First-principles data

DFT (r2SCAN) run on PrAg2Ge2 (No. 139) finished: absorptive part of the interband relative permittivity at 3 eV = 13, absorptive part of the interband relative permittivity at 5 eV = 9.6
DFT (r2SCAN) run on CrIr5 (No. 65) finished: absorptive part of the interband relative permittivity at 0.5 eV = 87, absorptive part of the interband relative permittivity at 0.75 eV = 65, absorptive part of the interband relative permittivity at 1 eV = 57, absorptive part of the interband relative permittivity at 1.25 eV = 48, absorptive part of the interband relative permittivity at 1.5 eV = 42, absorptive part of the interband relative permittivity at 2 eV = 41
DFT (r2SCAN) run on CuZnSeS (No. 160) finished: absorptive part of the interband relative permittivity at 0.5 eV = 36, absorptive part of the interband relative permittivity at 0.75 eV = 17, absorptive part of the interband relative permittivity at 1 eV = 4.8, absorptive part of the interband relative permittivity at 1.25 eV = 2.0, absorptive part of the interband relative permittivity at 1.5 eV = 1.0, absorptive part of the interband relative permittivity at 2 eV = 0.66
DFT (r2SCAN) run on SrPd3In2 (No. 191) finished: absorptive part of the interband relative permittivity at 0.5 eV = 36, absorptive part of the interband relative permittivity at 0.75 eV = 27, absorptive part of the interband relative permittivity at 1 eV = 28, absorptive part of the interband relative permittivity at 1.25 eV = 31, absorptive part of the interband relative permittivity at 1.5 eV = 22, absorptive part of the interband relative permittivity at 2 eV = 12